{"formula": "Zn4Na4SiCSe2", "sg": "I4mm", "xc": "DFT (PBEsol)", "effective mass of electrons [m_e]": 1.04}
{"formula": "Ga2InAlO6", "sg": "Cm", "xc": "DFT-LDA", "effective mass of electrons [m_e]": 0.24}
{"formula": "KAuCl4", "sg": "I4/mcm", "xc": "DFT-LDA", "effective mass of electrons [m_e]": 0.72}
{"formula": "Al4GaIn5P10", "sg": "Pm", "xc": "DFT (PBEsol)", "remark": "doubtful", "effective mass of electrons [m_e]": 0.37}
{"formula": "Mg3H2Cl4", "sg": "I4/mmm", "xc": "DFT (PBEsol)", "effective mass of electrons [m_e]": 0.65}
{"formula": "GaInSSe", "sg": "R3m", "xc": "r2SCAN+D4", "effective mass of electrons [m_e]": 0.16}
{"formula": "Al2InN3", "sg": "Cmc21", "xc": "DFT (PBEsol)", "effective mass of electrons [m_e]": 0.25}
{"formula": "CdMgS2", "sg": "P4/mmm", "xc": "DFT (PBE)", "remark": "doubtful: the gap is so narrow that the bands may be inverted", "effective mass of electrons [m_e]": 0.21}
{"formula": "Al4ZnMgO8", "sg": "F-43m", "xc": "DFT (PBE)", "effective mass of electrons [m_e]": 0.37}
{"formula": "TiHfSr2O6", "sg": "I4/m", "xc": "DFT (PBE)", "remark": "doubtful", "effective mass of electrons [m_e]": 0.82}
{"formula": "SnZnCdGeO6", "sg": "R3", "xc": "DFT (PBEsol)", "effective mass of electrons [m_e]": 0.19}
{"formula": "HgMgS2", "sg": "P-4m2", "xc": "PBEsol+D3(BJ)", "effective mass of electrons [m_e]": 0.16}
{"formula": "TiZnO3", "sg": "C2/m", "xc": "PW91", "remark": "doubtful", "effective mass of electrons [m_e]": 0.92}
{"formula": "Zn2SiGeN4", "sg": "Pc", "xc": "DFT (PBE)", "effective mass of electrons [m_e]": 0.23}
{"formula": "InAl2B3SbAs5", "sg": "Cm", "xc": "DFT (r2SCAN)", "effective mass of electrons [m_e]": 0.13}
{"formula": "Al2AsSb", "sg": "P3m1", "xc": "DFT (PBE)", "remark": "doubtful: the gap is so narrow that the bands may be inverted", "effective mass of electrons [m_e]": 0.09}
{"formula": "AlSc2YN4", "sg": "P2/m", "xc": "DFT (PBE)", "effective mass of electrons [m_e]": 0.22}
{"formula": "PbGePBr", "sg": "Pmn21", "xc": "DFT-LDA", "effective mass of electrons [m_e]": 0.33}
{"formula": "Al4P3As", "sg": "R3m", "xc": "DFT-LDA", "effective mass of electrons [m_e]": 0.32}
{"formula": "AuKO2", "sg": "P21/c", "xc": "DFT (PBEsol)", "effective mass of electrons [m_e]": 0.81}
{"formula": "MoSSe", "sg": "Cm", "case": "2D slab, 2-layer", "xc": "r2SCAN+D3(BJ)", "effective mass of electrons [m_e]": 0.54}
{"formula": "MoWS2Se2", "sg": "Cm", "xc": "GLLB-SC", "remark": "doubtful", "effective mass of electrons [m_e]": 0.61}
{"formula": "NbY2LaO7", "sg": "Cmcm", "xc": "DFT (PBEsol)", "remark": "doubtful", "effective mass of electrons [m_e]": 1.60}
{"formula": "HfPtS2Se2", "sg": "Pm", "case": "sheet, 1 layer", "xc": "DFT (r2SCAN)", "effective mass of electrons [m_e]": 0.42}